## molybdenum oxide (MoO<sub>3</sub>), sheet, in-plane strain: +1.5%, biaxial
GLLB-SC results
effective mass of electrons: 0.81 m₀

## strontium hafnium titanium oxide (Sr<sub>2</sub>HfTiO<sub>6</sub>) (Pmm2)
GGA-PBEsol results
effective mass of electrons: 1.49 m₀

## raspite-type PbWO<sub>4</sub>
GGA-PBE results
remark: doubtful
effective mass of electrons: 1.59 m₀

## yttrium scandium indium nitride (YSc<sub>2</sub>InN<sub>4</sub>) (R3m)
GGA-PBEsol results
effective mass of electrons: 0.41 m₀

## MgCdZnO3 (P3m1), +1% biaxial strain in the (11-20) plane
GGA-PBEsol results
effective mass of electrons: 0.19 m₀

## hafnium zirconium sulfide (Hf<sub>2</sub>ZrS<sub>6</sub>) (R-3)
GGA-PBE results
effective mass of electrons: 0.57 m₀

## Ga<sub>2</sub>PAs (P3m1)
r²SCAN+D3(BJ) results
effective mass of electrons: 0.18 m₀

## Ta<sub>3</sub>NbN<sub>4</sub>O<sub>4</sub> (Cm), (100) plane strained biaxially by -2%
GGA-PBE results
remark: doubtful
effective mass of electrons: 0.87 m₀

## CdZnTe2 (P-4m2)
revTPSS results
effective mass of electrons: 0.09 m₀

## LiBiTi2O6 (R3), -1% biaxial strain in the (0001) plane
GGA-PBEsol results
effective mass of electrons: 1.76 m₀

## SnSi<sub>4</sub>C<sub>5</sub> (P3m1)
GGA-PBEsol results
effective mass of electrons: 0.34 m₀

## cesium niobium oxide (Cs<sub>3</sub>NbO<sub>8</sub>) (I-42m)
GGA-PBEsol results
effective mass of electrons: 2.02 m₀